Simulation summary

formula, symmetry, case, theory, B_0 [GPa]
intermetallic V5W3Pd4, Imm2, -, GGA-PBEsol, 231
intermetallic Ni5Cu7, Cmmm, -, SevenNet-l3i5 (machine-learned potential), 179
intermetallic Fe2Ir4GaAl, P4/mmm, -, GGA-PBEsol, 255
Sc4RuRh, I422, at 4 GPa, r²SCAN, 114
CaLaPd2Pb2, P-3m1, -, GGA-PBEsol, 70
intermetallic Sr2NiAg, P63/mmc, on the lattice of Sr2NiCu, GGA-PBEsol, 40
intermetallic IrRh6Cd, P4/mmm, -, r²SCAN, 247
intermetallic Ta7Ru, Im-3m, -, HSE, 216